Calculations on wurtzite-structure GaN containing 33.3 at.% calcium and 16.7 at.% tantalum relative to total cations (stress-free, single Ga24Ca16Ta8N48 special quasirandom structure, collective polarization reversal through the hexagonal-BN-like intermediate) with PBEsol (remark: not checked against measurements) yield a ferroelectric switching energy barrier of 92.0 meV per formula unit, an energy difference between the reversed and initial states at fixed dopant positions of -15.0 meV per formula unit and a P_s along c (ΔP/2) of 108.3 μC/cm2.
With LDA, we obtain for polar orthorhombic (Pca21) HfO2 with V on 6.25% of the cation sites and N on 3.12% of the anion sites (stress-free, one quasi-random Hf30V2O62N2 cell, uniform polarization reversal with the polar and spacer layers swapping roles) (remark: not checked against measurements) a ferroelectric switching energy barrier of 102.8 meV per formula unit, an energy difference between the reversed and initial states at fixed dopant positions of 20.5 meV per formula unit and a P_s along c (ΔP/2) of 54.0 μC/cm2.
With HSE06 on r2SCAN+rVV10 geometries, we obtain for wz-AlN with a cation-site Nd concentration of 16.7% (σ = 0, Al40Nd8N48 SQS (one configuration), lowest path found for P reversal of 48 f.u., no constraint on the path) (remark: not checked against measurements; the saddle is unconfirmed) a ferroelectric switching energy barrier of 56.7 meV per formula unit.
Calculations on wurtzite AlN with Sc on 41.7% of the cation sites (stress-free, one quasi-random Al28Sc20N48 cell, uniform polarization reversal through the layered hexagonal structure) with HSE06 on r2SCAN+rVV10 geometries (remark: not checked against measurements; probably an upper bound) yield a ferroelectric switching energy barrier of 43.9 meV per formula unit.
Calculations on Ce-doped polar orthorhombic ZrO2 (Pca2₁) with Ce on 6.25% of cation sites ((111) epitaxial film, biaxial strain of +2%, alloy modelled by one Zr30Ce2O64 SQS, spatially uniform switching where the spacer layers turn polar and the polar layers turn into spacers) with r²SCAN (remark: not checked against measurements) yield a ferroelectric switching energy barrier of 19.4 meV per formula unit, an energy difference between the reversed and initial states at fixed dopant positions of 0.0 meV per formula unit and a P_s along c (ΔP/2) of 42.6 μC/cm2.
With r²SCAN, we obtain for wurtzite GaN with 8.33% of the anions replaced by As (σ = 0, Ga48N44As4 cell, uniform +P → layered hexagonal → −P switching) (remark: not checked against measurements) a ferroelectric switching energy barrier of 533.9 meV per formula unit, an energy difference between the reversed and initial states at fixed dopant positions of 0.0 meV per formula unit and a P_s along c (ΔP/2) of 127.3 μC/cm2.
Calculations on HfO2:Sc (Pca2₁, 6.25% cation-site substitution, 1.56% of O sites vacant for charge balance) ((001) film, -3% biaxial strain, Hf30Sc2O63 SQS cell, homogeneous polarization switching via Pbcm with O crossing the cation planes) with LDA (remark: not checked against measurements) yield a ferroelectric switching energy barrier of 121.6 meV per formula unit, an energy difference between the reversed and initial states at fixed dopant positions of 1.6 meV per formula unit and a P_s along c (ΔP/2) of 67.1 μC/cm2.
With r2SCAN+rVV10, we obtain for Ce-doped polar orthorhombic HfO2 (Pca2₁) with Ce on 6.25% of cation sites ((111) thin film, +1% epitaxial strain, one Hf30Ce2O64 SQS supercell, lowest unconstrained path found for ferroelectric switching of 32 f.u.) (remark: not checked against measurements) a ferroelectric switching energy barrier of 59.1 meV per formula unit.
Calculations on Sc- and F-doped o-ZrO2 (Pca2₁), Sc on 3.12% of cation sites and F on 1.56% of anion sites (σ = 0, Zr31ScO63F SQS (one configuration), lowest path found for P reversal of 32 f.u., no constraint on the path) with LDA (remark: not checked against measurements; its saddle is one of uniform reversal) yield a ferroelectric switching energy barrier of 39.1 meV per formula unit.
Calculations on polar orthorhombic (Pca21) ZrO2 with In on 6.25% of the cation sites and Ta on 6.25% of the cation sites (stress-free, one quasi-random Zr28In2Ta2O64 cell, lowest unconstrained path found for polarization reversal in 32 formula units) with r2SCAN+rVV10 (remark: not checked against measurements) yield a ferroelectric switching energy barrier of 38.8 meV per formula unit.
With r²SCAN, we obtain for HfO2:Ca (Pca2₁, 3.12% cation-site substitution, 1.56% of O sites vacant for charge balance) ((111)-oriented film at -2% epitaxial strain, biaxial, one Hf31CaO63 special quasirandom structure, uniform switching through the t-phase) (remark: not checked against measurements; the tetragonal structure is no minimum here, so the path may pass by others) a ferroelectric switching energy barrier of 57.2 meV per formula unit, an energy difference between the reversed and initial states at fixed dopant positions of 23.0 meV per formula unit and a P_s along c (ΔP/2) of 51.1 μC/cm2.
With HSE06 on r2SCAN+rVV10 geometries, we obtain for wurtzite Al0.75Sc0.25N with La on 4.17% of the cation sites (stress-free, one quasi-random Al34Sc12La2N48 cell, lowest unconstrained path found for polarization reversal in 48 formula units) (remark: not checked against measurements) a ferroelectric switching energy barrier of 65.3 meV per formula unit.